Calculated properties

Compound & System & Method & Remark & Quadrupole coupling eQVzz/h of ¹⁷O [MHz] & Net spin on the atom (in its Voronoi cell) [electrons] \\
\hline
ferroelectric orthorhombic HfO2 & substitutional strontium impurity at the hafnium site, charge -1, spin 1/2, about C1 symmetry, nucleus: O with 1 O at 2.07 Å, 2 Hf at 2.08 Å and 1 Sr at 2.33 Å, with the most spin & r2SCAN on HSE06 geometries & this charge is never the stable one; the electron may be partly the host's own & -9.02 & 0.559 \\